First-principles data

- Sr2CoIrIn4 (Amm2): r2SCAN average bond length from Co to its 9 closest atoms 2.888 Å